Calculated properties

formula	symmetry	system	theory	result
CrO₆PoSb	#163	-	r2SCAN+U	effective mass of conduction electrons within the a–b plane 0.72 m_e; electron effective mass along [001] 0.57 m_e
AlGaPtRu	#47	-	r²SCAN	worst-axis resistivity scaling figure of merit ρ0 × λ 21.4 ×10⁻¹⁶ Ω m²
Ag₂CrO₆P	#12	-	r2SCAN+U	DOS effective mass md* of the conduction band 8.4 m_e; electron effective density of states (Nc) at room temperature 6.1e+20 cm⁻³; ΔE to next CB (same spin) 0.11 eV; spin splitting between the conduction band edges 1.06 eV; hole effective mass 2.9 m_e; hole density-of-states effective mass 1.7 m_e
NaSnF5	C2/c	-	r2SCAN shifted to the HSE06 gap	refractive index n (λ → ∞) 1.38; ion-clamped dielectric constant 1.89; RI at 589 nm 1.38; optical anisotropy Δn in the long-wavelength limit 0.019; refractive-index anisotropy at 589 nm 0.020; V-number 82
Ni₂₄Pt₅	#217	-	r²SCAN	total magnetic moment per atom 0.67 μ_B/atom
B₄Ir₄Sm	#86	-	r²SCAN	mean Bader charge on samarium atoms 1.77 e; mean Bader charge on iridium atoms -0.60 e; mean Bader charge on boron atoms 0.16 e
Ca₅Co₂O₁₂Sc₂	#5	-	r2SCAN+U	normalized volume derivative of the magnetic moment, (V/M)(dM/dV) 0.90; bulk modulus (K) 113 GPa
AcFePtO6	P312	-	r2SCAN+U	maximum local spin magnetic moment μ_spin within a sphere 2.83 μB
ScAu	Cmcm	-	r²SCAN	mean atoms-in-molecules (AIM) basin volume for Sc 11.3 Å^3; mean atoms-in-molecules (AIM) basin volume for Au 28.6 Å^3
NbP₂Si₂Ti	#99	-	r²SCAN	L* 75; colour parameter a* 0.00; CIELAB yellow-blue coordinate b* -4; metric chroma C*ab 4
Na2Li2PtO4	C2/m	-	r²SCAN	DOS effective mass md* of the conduction band 3.6 m_e; electron effective density of states (Nc) at room temperature 1.7e+20 cm⁻³; gap to the next-higher conduction band 1.03 eV; hole effective mass 2.6 m_e; hole density-of-states effective mass 2.9 m_e; effective density of states in the valence band at room temperature 1.2e+20 cm⁻³
NiSn₂Sr	#63	-	r²SCAN	absorptive part ε2 of the interband dielectric function averaged from 800 to 2500 nm 22
Cs₂NpPd₂Te₄	#12	-	r2SCAN+rVV10	total magnetic moment per atom 0.33 μ_B/atom
BiSbSr₂Zn	#36	121Sb Mössbauer spectrum	r2SCAN+rVV10	isomer shift (IS) at the Sb site relative to InSb 1.13 mm/s; quadrupole coupling eQV_zz at the Sb site 7.48 mm/s; principal EFG component Vzz at the Sb site -17.1 ×10²¹ V/m²; η of the EFG at Sb 0.78
C₆H₄BrNO₃	#14	-	r2SCAN+rVV10 shifted to the HSE06 gap	theoretical E_onset − Eg 0.05 eV; absorption threshold for vertical transitions at α = 10 μm⁻¹ 2.40 eV; linear absorption coefficient (direct transitions, 589 nm) 0.00 per μm; ideal solar cell efficiency for a 0.5 μm thick absorber with direct absorption only 15.3 %
AuZn2	Cmcm	-	r²SCAN	shear modulus G 36.3 GPa; Young's modulus of elasticity 98.7 GPa; Poisson's ratio 0.36; density 12 g/cm³; bulk modulus (K) 116 GPa; elastic anisotropy index Aᵁ 0.26
BrCuIO₂Sr₂	#107	-	r2SCAN+U+rVV10	mean atomic volume 21.2 Å³/atom
Ga₄LaRh₂Ru	#166	-	r²SCAN	Rh 4d orbital occupancy per atom 8.4; mean energy of the filled rhodium 4d states measured from the Fermi level -2.46 eV; Ga 4s orbital occupancy per atom 1.0; mean energy of the filled gallium 4s states measured from the Fermi level -6.89 eV; Ga 4p orbital occupancy per atom 2.0; mean energy of the filled gallium 4p states measured from the Fermi level -3.38 eV
Mg6MnCrO8	P4/mmm	-	r2SCAN+U	N(EF) 0.047 per eV per atom
Ba₂MnPaS₅	#36	-	HSE	theoretical direct gap Eg^dir 1.63 eV
Bi₂Se₆Ta₃	#193	-	r2SCAN+rVV10	mean Bader charge on bismuth atoms 0.42 e; mean Bader charge on tantalum atoms 1.51 e; mean Bader charge on selenium atoms -0.89 e
LaAm4N5	I4/m	-	r²SCAN	magnetic polarization J 1.73 T; DOS spin polarization at EF 100 %
Cs2WCl2F4	C2/m	-	r2SCAN+U+rVV10	DOS effective mass md* of the conduction band 16 m_e; electron effective density of states (Nc) at room temperature 1.5e+21 cm⁻³; ΔE to next CB (same spin) 0.95 eV; hole effective mass 18 m_e; hole density-of-states effective mass 13 m_e; effective density of states in the valence band at room temperature 1.1e+21 cm⁻³
Mg2VRh3	Cmmm	-	r²SCAN	Fermi-level DOS projected onto V 3d orbitals (per eV per V atom) 0.54; Fermi-level DOS projected onto Rh 4d orbitals (per eV per Rh atom) 0.30